Calculations on the Pd₇CuAs₂ (100) surface in No. 139 (5.9 Å thick film) with DFT-PBEsol yield a work function of 4.74 eV.

With DFT-r2SCAN, we obtain for the Hf₂Zr₃Rh₃ (100) surface in No. 71 (5.1 Å thick film) a work function of 3.85 eV.

With rev-vdW-DF2, we obtain for the (100) surface of LaNbMnGe2 in I-4m2 (4.0 Å film) a work function of 3.88 eV.

With DFT-r2SCAN, we obtain for the Ta₈Co (110) surface in No. 139 (13.5 Å thick film) a work function of 4.86 eV.

With DFT-HSE06, we obtain for the RbO₈ (100) surface in No. 12 (14.0 Å thick film) a work function of 5.09 eV.

With OFR2, we obtain for the (10-11) surface of Mg2Rh3Ge2 in R-3m (10.9 Å film) a work function of 4.14 eV.

With DFT-r2SCAN, we obtain for the LuAlSi (100) surface in No. 63 (7.9 Å thick film) a work function of 3.78 eV.

With r2SCAN+SOC, we obtain for the La₂ScZn (110) surface in No. 99 (5.0 Å thick film) a work function of 3.01 eV.

With HSE12s, we obtain for the AgInSn (11-20) surface in No. 160 (5.0 Å thick film) a work function of 4.03 eV.

With optB88-vdW, we obtain for the IrIn₂O₆ (001) surface in No. 58 (13.1 Å thick film) a work function of 5.19 eV.

With DFT (LDA), we obtain for the CrRu₂Zn (110) surface in No. 123 (8.1 Å thick film) a work function of 5.14 eV.

With DFT-r2SCAN, we obtain for the V₂W₇ (10-10) surface in No. 164 (15.2 Å thick film) a work function of 4.19 eV.

Calculations on the Zr₈Sn (110) surface in No. 139 (13.6 Å thick film) with HISS yield a work function of 3.83 eV.

Calculations on the (100) surface of RuCo2Ni3Al6 in P2/m (18.1 Å film) with BLYP yield a work function of 4.21 eV.

Calculations on the IrCoCuAl (110) surface in No. 216 (8.2 Å thick film) with DFT-r2SCAN yield a work function of 4.82 eV.

Calculations on the ZrPdAg (100) surface in No. 107 (8.7 Å thick film) with DFT-r2SCAN yield a work function of 3.95 eV.

With GAM, we obtain for a nanosheet of TiCo₂Se₃ in No. 11 (2-layer stack) a work function of 4.74 eV.

With DFT-r2SCAN, we obtain for the Mg₂Pd₃Sn (10-10) surface in No. 164 (3.9 Å thick film) a work function of 3.50 eV.

Calculations on the PdAgS₄ (010) surface in No. 13 (3.9 Å thick film) with vdW-DF-cx yield a work function of 5.23 eV.

Calculations on the CoAu₂Zn₅ (100) surface in No. 139 (7.9 Å thick film) with r2SCAN+rVV10 yield a work function of 4.46 eV.

With HSE12, we obtain for the (10-10) surface of LuIrSn in P-62m (6.4 Å film) a work function of 3.67 eV.

With r2SCAN+SOC, we obtain for the Rh₃CuZn₂ (010) surface in No. 65 (18.9 Å thick film) a work function of 4.93 eV.

Calculations on the (11-20) surface of RuIrPd in P3m1 (6.8 Å film) with DFT-r2SCAN yield a work function of 4.64 eV.

Calculations on the MnFe₃Co₃ (11-20) surface in No. 160 (4.9 Å thick film) with DFT-r2SCAN (remark: doubtful) yield a work function of 4.12 eV.

Calculations on the BaTiNiAs₂ (100) surface in No. 119 (6.0 Å thick film) with DFT-PBEsol yield a work function of 3.75 eV.

With DFT-HSE06, we obtain for the WB₂ (11-20) surface in No. 166 (6.0 Å thick film) a work function of 4.85 eV.

With DFT-HSE06, we obtain for the (10-10) surface of TaIrCo in P63/mmc (7.3 Å film) a work function of 3.63 eV.

Calculations on the IrCuB (100) surface in No. 43 (8.6 Å thick film) with DFT (LDA) yield a work function of 5.09 eV.

With DFT-HSE06, we obtain for the Fe₅Co₄Pd (101) surface in No. 83 (10.4 Å thick film) a work function of 3.89 eV.

Calculations on the (001) surface of WCr in P4/nmm (12.0 Å film) with MS-PBEl yield a work function of 4.20 eV.

Calculations on a slab model of the (100) surface of SrLa₄Pt₄ (~10 Å thick, indexed on the ordered crystal's axes) with DFT-PBEsol yield a work function of 3.06 eV.

With DFT-PBEsol, we obtain for the NaCl-type SnAs (110) surface (8.1 Å thick film) a work function of 4.83 eV.